Calculated properties

tetragonal PuMnH8 (space group P4/nnc, #126)
functional: PET-OMat, harmonic (on a structure that the potential relaxed and DFT didn't)
lowest Γ-point optical phonon frequency from a machine-learned potential (negative if imaginary): 61 cm-1
maximum phonon frequency at Γ from a machine-learned interatomic potential (no NAC): 1892 cm-1
minimum phonon frequency over cell-doubling q-points with a machine-learned interatomic potential (negative values denote imaginary frequencies): 48 cm-1
largest imaginary phonon frequency from a machine-learning potential (given as negative, 0 if none): 0 cm-1
highest phonon frequency from a machine-learned interatomic potential: 1892 cm-1
⟨ωph⟩ (ML potential): 894 cm-1

monoclinic KCrSn2O6 (space group P2/m, #10)
functional: PET-OMat, harmonic (on a structure that the potential relaxed and DFT didn't)
lowest Γ-point optical phonon frequency from a machine-learned potential (negative if imaginary): 78 cm-1
maximum phonon frequency at Γ from a machine-learned interatomic potential (no NAC): 664 cm-1
minimum phonon frequency over cell-doubling q-points with a machine-learned interatomic potential (negative values denote imaginary frequencies): 22 cm-1
largest imaginary phonon frequency from a machine-learning potential (given as negative, 0 if none): 0 cm-1
highest phonon frequency from a machine-learned interatomic potential: 666 cm-1
⟨ωph⟩ (ML potential): 341 cm-1

hexagonal MgBH5 (space group P61, #169)
functional: a learned potential, harmonic, on a structure that the potential relaxed and DFT didn't
lowest Γ-point optical phonon frequency from a machine-learned potential (negative if imaginary): 45 cm-1
maximum phonon frequency at Γ from a machine-learned interatomic potential (no NAC): 2460 cm-1
minimum phonon frequency over cell-doubling q-points with a machine-learned interatomic potential (negative values denote imaginary frequencies): 14 cm-1
largest imaginary phonon frequency from a machine-learning potential (given as negative, 0 if none): 0 cm-1
highest phonon frequency from a machine-learned interatomic potential: 2463 cm-1
⟨ωph⟩ (ML potential): 1025 cm-1

Tl3Co4F13 (space group I4/mmm)
functional: PET-OMat, harmonic (on a structure that the potential relaxed and DFT didn't)
lowest Γ-point optical phonon frequency from a machine-learned potential (negative if imaginary): 28 cm-1
maximum phonon frequency at Γ from a machine-learned interatomic potential (no NAC): 704 cm-1
minimum phonon frequency over cell-doubling q-points with a machine-learned interatomic potential (negative values denote imaginary frequencies): 13 cm-1
largest imaginary phonon frequency from a machine-learning potential (given as negative, 0 if none): 0 cm-1
highest phonon frequency from a machine-learned interatomic potential: 704 cm-1
⟨ωph⟩ (ML potential): 197 cm-1

orthorhombic Tl7Cu2F11 (space group Amm2, #38)
functional: a learned potential, harmonic, on a structure that the potential relaxed and DFT didn't
lowest Γ-point optical phonon frequency from a machine-learned potential (negative if imaginary): 15 cm-1
maximum phonon frequency at Γ from a machine-learned interatomic potential (no NAC): 517 cm-1
minimum phonon frequency over cell-doubling q-points with a machine-learned interatomic potential (negative values denote imaginary frequencies): -33 cm-1
largest imaginary phonon frequency from a machine-learning potential (given as negative, 0 if none): -33 cm-1
highest phonon frequency from a machine-learned interatomic potential: 542 cm-1

monoclinic BaSrSnO4 (space group C2/m, #12)
functional: a learned potential, harmonic, on a structure that the potential relaxed and DFT didn't
lowest Γ-point optical phonon frequency from a machine-learned potential (negative if imaginary): 84 cm-1
maximum phonon frequency at Γ from a machine-learned interatomic potential (no NAC): 747 cm-1
minimum phonon frequency over cell-doubling q-points with a machine-learned interatomic potential (negative values denote imaginary frequencies): 9 cm-1
largest imaginary phonon frequency from a machine-learning potential (given as negative, 0 if none): 0 cm-1
highest phonon frequency from a machine-learned interatomic potential: 791 cm-1
⟨ωph⟩ (ML potential): 281 cm-1

tetragonal CsSnF5 (space group P4/mmm, #123)
functional: a learned potential, harmonic, on a structure that the potential relaxed and DFT didn't
lowest Γ-point optical phonon frequency from a machine-learned potential (negative if imaginary): -16 cm-1
maximum phonon frequency at Γ from a machine-learned interatomic potential (no NAC): 619 cm-1
minimum phonon frequency over cell-doubling q-points with a machine-learned interatomic potential (negative values denote imaginary frequencies): -30 cm-1
largest imaginary phonon frequency from a machine-learning potential (given as negative, 0 if none): -30 cm-1
highest phonon frequency from a machine-learned interatomic potential: 664 cm-1

monoclinic PaUO4Cl2 (space group Cm, #8)
functional: PET-OMat, harmonic, on a structure that the potential relaxed and DFT didn't
lowest Γ-point optical phonon frequency from a machine-learned potential (negative if imaginary): 38 cm-1
maximum phonon frequency at Γ from a machine-learned interatomic potential (no NAC): 568 cm-1
minimum phonon frequency over cell-doubling q-points with a machine-learned interatomic potential (negative values denote imaginary frequencies): 4 cm-1
largest imaginary phonon frequency from a machine-learning potential (given as negative, 0 if none): 0 cm-1
highest phonon frequency from a machine-learned interatomic potential: 785 cm-1
⟨ωph⟩ (ML potential): 235 cm-1

Ti3W2O11Cl2 (space group P21)
functional: a learned potential, harmonic, on a structure that the potential relaxed and DFT didn't
lowest Γ-point optical phonon frequency from a machine-learned potential (negative if imaginary): 18 cm-1
maximum phonon frequency at Γ from a machine-learned interatomic potential (no NAC): 1039 cm-1
minimum phonon frequency over cell-doubling q-points with a machine-learned interatomic potential (negative values denote imaginary frequencies): -94 cm-1
largest imaginary phonon frequency from a machine-learning potential (given as negative, 0 if none): -94 cm-1
highest phonon frequency from a machine-learned interatomic potential: 1092 cm-1

triclinic Li2ZnIn2S5 (space group P-1, #2), element: Zn
functional: PET-MAD, harmonic (on a structure that the potential relaxed and DFT didn't)
lowest Γ-point optical phonon frequency from a machine-learned potential (negative if imaginary): 52 cm-1
maximum phonon frequency at Γ from a machine-learned interatomic potential (no NAC): 301 cm-1
minimum phonon frequency over cell-doubling q-points with a machine-learned interatomic potential (negative values denote imaginary frequencies): 21 cm-1
largest imaginary phonon frequency from a machine-learning potential (given as negative, 0 if none): 0 cm-1
highest phonon frequency from a machine-learned interatomic potential: 341 cm-1
⟨ωph⟩ (ML potential): 179 cm-1

monoclinic Rb8Gd2O7 (space group P21/c, #14)
functional: a learned potential, harmonic, on a structure that the potential relaxed and DFT didn't
lowest Γ-point optical phonon frequency from a machine-learned potential (negative if imaginary): 18 cm-1
maximum phonon frequency at Γ from a machine-learned interatomic potential (no NAC): 620 cm-1
minimum phonon frequency over cell-doubling q-points with a machine-learned interatomic potential (negative values denote imaginary frequencies): 11 cm-1
largest imaginary phonon frequency from a machine-learning potential (given as negative, 0 if none): 0 cm-1
highest phonon frequency from a machine-learned interatomic potential: 620 cm-1
⟨ωph⟩ (ML potential): 172 cm-1

triclinic TlVI4 (space group P-1, #2)
functional: a learned potential, harmonic, on a structure that the potential relaxed and DFT didn't
lowest Γ-point optical phonon frequency from a machine-learned potential (negative if imaginary): 27 cm-1
maximum phonon frequency at Γ from a machine-learned interatomic potential (no NAC): 232 cm-1
minimum phonon frequency over cell-doubling q-points with a machine-learned interatomic potential (negative values denote imaginary frequencies): 10 cm-1
largest imaginary phonon frequency from a machine-learning potential (given as negative, 0 if none): 0 cm-1
highest phonon frequency from a machine-learned interatomic potential: 252 cm-1
⟨ωph⟩ (ML potential): 90 cm-1